DFT results

crystal & case & functional & remark & shortest W–W bond [angstrom] & max. W-W bond distance [angstrom] & tungsten–molybdenum bond distance to the adsorbate [angstrom] & tungsten–chlorine bond distance to the adsorbate [angstrom] \\
\hline
clean W(110) & surface W atom (bonded to 10 W, and to Mo and Cl of the adsorbate; level with the adsorbate-free surface's top heavy atom; one of 2 alike) beside the adsorbed product of the step MoOCl4 → MoOCl3* + Cl*, coverage 0.88 per nm² & r2SCAN+rVV10 & not fully relaxed in its magnetic state; the product may have lower forms & 2.66 & 3.16 & 2.47 & 2.60 \\